Task: estimate the r2SCAN+rVV10 result for a 4-layer-thick WSe2 nanosheet with AbA-CaC-BcB-CbC stacking order (site letters run upward through the stack, cations lowercase and anions uppercase).
Answer: lattice const. (fixed to the 1L value) 3.303 Å

Task: estimate the optB86b-vdW result for 2L MoS2 (R-type, AbA BcB → AbA CaC sliding) (at 2 GPa vertical pressure, sites listed from the bottom up, capitals for anions) (remark: not checked against measurements).
Answer: lattice const. (fixed to the 1L value) 3.161 Å, electrostatic potential step change (top − bottom, in vacuum) 175.6 mV, 2D ferroelectric polarization (half the magnitude of the out-of-plane dipole change per area on switching) 0.777 pC/m, C11 (2D, monolayer) 138.8 N/m and C12 (2D, monolayer) 32.5 N/m